DFT results

Calculations on YNb3O6 (space group Immm) with r2SCAN yield a G-modulus of 92 GPa and a tensile modulus of 237 GPa.

With r2SCAN, we obtain for SrAu5Al2As (space group Pmn21, no. 31) a calculated Eg of 0.00 eV.

Calculations on YMnB (space group Cmcm, no. 63) with r2SCAN+rVV10 yield a largest local moment of 3.90 Bohr magnetons, a volume magnetization μ0M of 0.00 T, an absolute DOS spin polarization at EF of 0.00 % and a lowest energy among non-FM spin configurations, referenced to FM of -104.8 meV per magnetic atom.

With r2SCANh, we obtain for K2TiSe3 (space group Cmc21, no. 36) a volume of 30.1 Å³ per atom.

Calculations on Th2ZrNbSb2 (space group P-4m2, no. 115) with r2SCAN yield a volume of 26.3 Å³ per atom.

Calculations on brannerite-type ZnV2O6 (space group C2/m, no. 12) with r2SCAN+U yield a crystallographic density Dx of 4.38 g cm⁻³. Experiment gives ZnV2O6 (C2) a density of 4.38 g/cm³ (single crystal, X-ray density).

With r2SCAN+U, we obtain for t-LiFeO2 (space group Pna21, no. 33) a volume of 11.0 Å³ per atom.

Calculations on AlWO5 (space group Pc) with HSE06+D3 yield a magnetic moment per atom of 0.00 μB/atom.

Calculations on BaMgFe4O8 (space group P-31m, no. 162) (start: r²SCAN) with spin-polarised G₀W₀@r2SCAN yield a r²SCAN-based G₀W₀ offset of the lowest unoccupied d level above the conduction band edge of 0.00 eV.

With PBEsol, we obtain for Sr7Nb5O18 (space group P21/c) a G-modulus of 71 GPa and a tensile modulus of 183 GPa.

With HSE06, we obtain for Na8MgIn6TiS16 (space group P2/m, no. 10) a calculated Eg of 1.70 eV.

Calculations on Ga2V4S7 (space group C2/m) with r2SCAN yield a bulk modulus B of 37 GPa.

Calculations on NaLiHgGe (space group P-1, no. 2) with r2SCAN+rVV10 yield a magnetic moment per atom of 0.00 μB/atom.

Calculations on NiIrCl5 (space group Fddd, no. 70) with r2SCAN+U+rVV10 yield a formation energy per atom of -0.81 eV/atom.

With r2SCAN, we obtain for Ta2ON2 (space group R-3m, no. 166) a formation energy per atom of -1.54 eV/atom.

Calculations on the (0001) surface of Sr2NiPd6 (space group R-3m) with r2SCAN yield a surface energy of 1.04 J/m².

Calculations on Cu2TaO3 (space group P-31m, no. 162) with r2SCAN yield a volume of 13.4 Å³ per atom.

Calculations on CaNdNi6 (space group P3m1, no. 156) with r2SCAN yield a crystallographic density Dx of 7.70 g cm⁻³, a decomposition energy (negative if stable) of 7 meV atom⁻¹ and a DOS at EF of 0.73 per eV per atom.

With a test of r2SCAN+rVV10's magnetic order (no splitting calculated), we obtain for Cs7KTl4Mn4Br12Cl12 (space group C2, no. 5) (remark: not an altermagnet) an average altermagnetic spin splitting (HSE06) of 0.000 eV.

With r2SCAN+DMFT at 600 K with a fixed double counting, paramagnetic, we obtain for Li8FeCo7Ge8 (space group P-4m2, no. 115) (double counting: fixed, bands: r2scan, kelvin: 600) a DMFT-calculated electronic gap of the paramagnet of 0.0 eV, a largest long-lived local moment along one axis in paramagnetic DMFT of 1.18 Bohr magnetons and a largest DMFT instantaneous local moment m_inst along the spin quantisation axis of 2.02 Bohr magnetons.

With r2SCAN, we obtain for Ta2PtSn3 (space group P2/c, no. 13) a magnetic moment per atom of 0.00 μB/atom.

With evGW0, we obtain for Li2CdSiTe4 (space group I-42m, no. 121) a calculated Eg of 2.78 eV.

With r2SCAN+rVV10, we obtain for LaSmSiO5 (space group P21/c, no. 14) (remark: 4f moments left out) a magnetic moment per atom of 0.00 μB/atom.

With r2SCAN+rVV10, we obtain for Pb3S (space group Pbcm) a formation energy per atom of -0.31 eV/atom.

With PBEsol+DMFT at 600 K, we obtain for YMnO3 (space group P63cm) (double counting: following, bands: pbesol, kelvin: 600) a DMFT fractional weight of one magnetic ion species in the states at the poorer gap edge of 64 %.

With r2SCAN, we obtain for Mg2HfVN4 (space group I-4m2, no. 119) a formation energy per atom of -1.34 eV/atom.

With r2SCAN+U, we obtain for LaNi2O3(NO2) (space group I-42m, no. 121) a formation energy per atom of -1.53 eV/atom.

Calculations on Zn3O2 (space group C2221, no. 20) with r2SCAN yield a magnetic moment per atom of 0.00 μB/atom.

Calculations on Hf3WN6 (space group Ia-3, no. 206) with r2SCANh yield a volume of 12.2 Å³ per atom.

Calculations on Ca2Zr2N2S3 (space group C2/m, no. 12) with r2SCAN yield a crystallographic density Dx of 3.61 g cm⁻³ and an E_coh of 5.83 eV/atom.

With r2SCAN+rVV10, we obtain for GaBi (space group Pnnm) a magnetic moment per atom of 0.00 μB/atom.

With r2SCAN, we obtain for ZrTiMn4 (space group P63mc, no. 186) a crystallographic density Dx of 6.41 g cm⁻³, a decomposition energy (negative if stable) of 4 meV atom⁻¹, an E_coh of 4.03 eV/atom and a DOS at EF of 0.56 per eV per atom.